{"compound": "La3Y2Se6", "space_group": "No. 12", "system": "Te_Se center (next to 3 Y), 1 out of 18", "method": "SG4", "N(E) within ~0.4 eV of EF [states/eV per atom]": 0.349}
{"compound": "W7MoN8", "space_group": "No. 3", "system": "neutral Va_W center (site 3 of 4), simulation box of 32 atoms", "method": "HSE06", "N(E) within ~0.4 eV of EF [states/eV per atom]": 0.359}
{"compound": "V3NiO8", "space_group": "No. 5", "system": "neutral Va_O center (site 1 of 4), simulation box of 24 atoms", "method": "r²SCAN", "N(E) within ~0.4 eV of EF [states/eV per atom]": 0.259, "spin polarization around the Fermi energy [%]": -37.76, "total magnetic moment per cell [μ_B]": 3.844, "largest atomic spin magnetic moment [μ_B]": 1.546}
{"compound": "IrNi2AgO6", "space_group": "No. 146", "system": "Co_Ni center (3-fold site), x_Co = 12.5%", "method": "LDA", "N(E) within ~0.4 eV of EF [states/eV per atom]": 0.811, "spin polarization around the Fermi energy [%]": -5.23, "total magnetic moment per cell [μ_B]": 0.880, "largest atomic spin magnetic moment [μ_B]": 1.521}
{"compound": "TaSn2", "space_group": "P3112", "system": "neutral Sn vacancy, 27-atom cell", "method": "r²SCAN", "N(E) within ~0.4 eV of EF [states/eV per atom]": 0.396}
{"compound": "Sc4IrCu2Zn", "space_group": "No. 166", "system": "neutral Va_Zn center, simulation box of 32 atoms", "method": "HSE06", "N(E) within ~0.4 eV of EF [states/eV per atom]": 0.525}
{"compound": "CsCl-type PdCu", "method": "rMS-RPBEl", "N(E) within ~0.4 eV of EF [states/eV per atom]": 1.119}
{"compound": "TaNbCo3Cu", "space_group": "No. 38", "method": "r2SCAN+SOC", "N(E) within ~0.4 eV of EF [states/eV per atom]": 1.271}
{"compound": "Y3Ir2NiAl3", "space_group": "No. 157", "system": "neutral Va_Y center, simulation box of 27 atoms", "method": "HISS", "N(E) within ~0.4 eV of EF [states/eV per atom]": 0.454}
{"compound": "Pt2Ni3", "space_group": "No. 166", "system": "Co_Pt center, 1 out of 14", "method": "r²SCAN", "N(E) within ~0.4 eV of EF [states/eV per atom]": 0.868, "spin polarization around the Fermi energy [%]": -62.48, "total magnetic moment per cell [μ_B]": 23.04, "largest atomic spin magnetic moment [μ_B]": 2.054}
{"compound": "YPd7", "space_group": "No. 225", "system": "neutral Va_Pd center (next to 10 Pd and 2 Y), simulation box of 32 atoms", "method": "r²SCAN", "N(E) within ~0.4 eV of EF [states/eV per atom]": 0.978}
{"compound": "discandium carbide (Sc2C)", "space_group": "No. 164", "system": "Ag_Sc center, x_Ag = 12.5%", "method": "r²SCAN", "N(E) within ~0.4 eV of EF [states/eV per atom]": 0.434}